First-principles data

[DFT (PBEsol)] Li2NiAl (F-43m, #216): formation energy per atom = -0.21 eV per atom
[r2SCAN+rVV10] LuCI (C2/m, #12): formation energy per atom = -0.97 eV per atom
[HSE06 hybrid DFT] Ca2BeAsP (Cmc21, #36): formation energy per atom = -1.02 eV per atom
[r2SCAN meta-GGA] ScHfC2 (R-3m): formation energy per atom = -0.72 eV per atom